Simulation summary

When the point defect In_{Sn} in intermetallic YScPd4Sn2 (R-3m) (1 in 8) is calculated with hybrid DFT (HSE06), the near-Fermi-level density of states (DOS, window half-width ≈ 0.4 eV) is 0.376 states/eV per atom.

We ran DFT (PBEsol) on the point defect Ru_{Mg}[0] in MgRuO4 (magnesium ruthenium oxide) (Pnc2) (24-atom cell) and found that its near-Fermi-level density of states (DOS, window half-width ≈ 0.4 eV) is 0.656 states/eV per atom.

We ran MN15-L on the point defect Hf_{Nb} (3-fold site) in Nb4GaC3 (niobium gallium carbide) (P63/mmc) (12.5% Hf) and found that its near-Fermi-level density of states (DOS, window half-width ≈ 0.4 eV) is 0.251 states/eV per atom.

We ran DFT (LDA) on Sr3Mg3Ga8 (C2/m) and found that its near-Fermi-level density of states (DOS, window half-width ≈ 0.4 eV) is 0.316 states/eV per atom.

We ran rVV10 on the point defect N_{S} in Pt4SSe6Te (P1) (1 in 4) and found that its near-Fermi-level density of states (DOS, window half-width ≈ 0.4 eV) is 0.316 states/eV per atom.

We ran hybrid DFT (HSE06) on MgPd7Sb2As2 (C2/m) and found that its near-Fermi-level density of states (DOS, window half-width ≈ 0.4 eV) is 0.351 states/eV per atom.

When Ba4LaO5 (barium lanthanum oxide) (I4) is calculated with DFT (r2SCAN), the near-Fermi-level density of states (DOS, window half-width ≈ 0.4 eV) is 0.215 states/eV per atom.

We ran DFT (PBEsol) on intermetallic Ti2PdZn (F-43m) and found that its near-Fermi-level density of states (DOS, window half-width ≈ 0.4 eV) is 0.871 states/eV per atom, its spin polarization ratio near the Fermi energy is 69.30 % and its largest local magnetic moment (spin contribution) is 1.088 μ_B.

We ran hybrid DFT (HSE06) on intermetallic FePt6Cu (Fm-3m) (remark: not the ground state) and found that its near-Fermi-level density of states (DOS, window half-width ≈ 0.4 eV) is 0.495 states/eV per atom, its spin polarization ratio near the Fermi energy is 10.08 % and its largest local magnetic moment (spin contribution) is 3.776 μ_B.

We ran hybrid DFT (HSE06) on the point defect Cr_{V} (8-fold site) in V5BGe3 (P63/mcm) (1 in 20) and found that its near-Fermi-level density of states (DOS, window half-width ≈ 0.4 eV) is 0.509 states/eV per atom.

When the point defect Zn_{Ga} in Nb5GaSb2 (niobium gallium antimonide) (C2/c) (1 in 4) is calculated with hybrid DFT (HSE06), the near-Fermi-level density of states (DOS, window half-width ≈ 0.4 eV) is 0.388 states/eV per atom.

We ran DFT (r2SCAN) on the point defect V_{Sc}[0] in intermetallic Sc2IrCo (P4/mmm) (32-atom cell) and found that its near-Fermi-level density of states (DOS, window half-width ≈ 0.4 eV) is 0.563 states/eV per atom, its spin polarization ratio near the Fermi energy is -29.71 % and its largest local magnetic moment (spin contribution) is 1.261 μ_B.

When the point defect Ga_{Al} (next to 3 Ag, 6 Al and 3 Co) in intermetallic Co2AgAl2 (R3m) (1 in 14) is calculated with SOGGA (remark: doubtful: the result may owe much to the strain of another method's geometry), the near-Fermi-level density of states (DOS, window half-width ≈ 0.4 eV) is 0.928 states/eV per atom, the spin polarization ratio near the Fermi energy is -44.92 % and the net spin magnetization integrated over the cell is 12.76 μ_B.

We ran BLYP on the point defect Bi_{W} in WCrO4 (tungsten chromium oxide) (Cmmm) (1 in 4) (remark: not the ground state) and found that its near-Fermi-level density of states (DOS, window half-width ≈ 0.4 eV) is 0.230 states/eV per atom, its spin polarization ratio near the Fermi energy is 45.00 %, its net spin magnetization integrated over the cell is 13.04 μ_B and its largest local magnetic moment (spin contribution) is 2.816 μ_B.

We ran DFT (PBEsol) on the point defect Al_{Ir}[0] in intermetallic SrTaIr2Al (I-4m2) (25-atom cell) and found that its near-Fermi-level density of states (DOS, window half-width ≈ 0.4 eV) is 0.715 states/eV per atom.

We ran DFT (PBEsol) on Mn4Pt4Ni5 (I4/m) (remark: not the ground state) and found that its near-Fermi-level density of states (DOS, window half-width ≈ 0.4 eV) is 1.057 states/eV per atom, its spin polarization ratio near the Fermi energy is 20.27 % and its largest local magnetic moment (spin contribution) is 3.202 μ_B.

When a neutral Ta-on-Nb antisite (site 1 of 2) in TaNb4C5 (R-3m) (40-atom cell) is calculated with MVS, the near-Fermi-level density of states (DOS, window half-width ≈ 0.4 eV) is 0.334 states/eV per atom.

We ran DFT (LDA) on the point defect Ti_{Bi} (site 2 of 2) in CuBi4Te7 (copper bismuth telluride) (P-3m1) (1 in 12) and found that its near-Fermi-level density of states (DOS, window half-width ≈ 0.4 eV) is 0.467 states/eV per atom.

When ZrCrTa2C4 (C2/m) is calculated with DFT (r2SCAN), the near-Fermi-level density of states (DOS, window half-width ≈ 0.4 eV) is 0.199 states/eV per atom, the spin polarization ratio near the Fermi energy is -23.46 % and the largest local magnetic moment (spin contribution) is 2.434 μ_B.

When the point defect V_{Ir}[0] in intermetallic MgTiIrRh (F-43m) (32-atom cell) is calculated with DFT (PBEsol), the near-Fermi-level density of states (DOS, window half-width ≈ 0.4 eV) is 0.349 states/eV per atom.

When Li2CaZrAs4 (P4mm) is calculated with optB88-vdW, the near-Fermi-level density of states (DOS, window half-width ≈ 0.4 eV) is 0.261 states/eV per atom.

We ran N12-SX on Au3In (Pm-3m) (remark: doubtful) and found that its near-Fermi-level density of states (DOS, window half-width ≈ 0.4 eV) is 0.286 states/eV per atom.

We ran HSE06+D3(BJ) on the point defect H_{i}[0] in TaW3S3Se5 (P3m1) (36-atom cell) and found that its near-Fermi-level density of states (DOS, window half-width ≈ 0.4 eV) is 0.101 states/eV per atom.

When W3VS7Se (Pm) is calculated with HSE06+D3(BJ), the near-Fermi-level density of states (DOS, window half-width ≈ 0.4 eV) is 0.198 states/eV per atom.

When Ge3Si7C2 (Cm) is calculated with DFT (LDA), the near-Fermi-level density of states (DOS, window half-width ≈ 0.4 eV) is 0.067 states/eV per atom.

We ran DFT (PBEsol) on a neutral Cr vacancy in VCrMnSi (F-43m) (32-atom cell) and found that its near-Fermi-level density of states (DOS, window half-width ≈ 0.4 eV) is 0.707 states/eV per atom, its spin polarization ratio near the Fermi energy is -41.57 %, its net spin magnetization integrated over the cell is 15 μ_B and its largest local magnetic moment (spin contribution) is 1.445 μ_B.

When the point defect Zn_{Mg} in intermetallic MgPt2Ga (I4/mmm) (1 in 8) is calculated with HSEsol, the near-Fermi-level density of states (DOS, window half-width ≈ 0.4 eV) is 0.188 states/eV per atom.

When the point defect V_{Pt}[0] (site 2 of 4) in intermetallic Pt9AuCu2 (P4/mmm) (48-atom cell) is calculated with hybrid DFT (HSE06), the near-Fermi-level density of states (DOS, window half-width ≈ 0.4 eV) is 0.610 states/eV per atom.

When intermetallic Ca2AgGa5 (Cmcm) is calculated with DFT (r2SCAN), the near-Fermi-level density of states (DOS, window half-width ≈ 0.4 eV) is 0.294 states/eV per atom, the modulus of rigidity (Hill average) is 34.35 GPa, the Young's modulus (Voigt–Reuss–Hill average) is 86.26 GPa, the Voigt-Reuss-Hill Poisson ratio ν_VRH is 0.256, the polycrystalline longitudinal sound velocity is 4.392 km s⁻¹ and the polycrystalline shear wave velocity is 2.516 km s⁻¹.

We ran vdW-DF on the point defect Li_{Mg} (12-fold site) in intermetallic Mg8LaZn4 (C2/m) (1 in 16) (remark: doubtful) and found that its near-Fermi-level density of states (DOS, window half-width ≈ 0.4 eV) is 0.360 states/eV per atom.

We ran DFT (r2SCAN) on the point defect Mo_{Mn} in intermetallic MnFe2Cd (P4/mmm) (1 in 8) and found that its near-Fermi-level density of states (DOS, window half-width ≈ 0.4 eV) is 0.752 states/eV per atom, its spin polarization ratio near the Fermi energy is -56.72 %, its net spin magnetization integrated over the cell is 71.74 μ_B and its largest local magnetic moment (spin contribution) is 3.841 μ_B.

When the point defect P_{N} (3-fold site) in Ca3TaNb3N8 (calcium tantalum niobium nitride) (R-3m) (6.25% P) is calculated with r2SCAN+SOC, the near-Fermi-level density of states (DOS, window half-width ≈ 0.4 eV) is 0.259 states/eV per atom.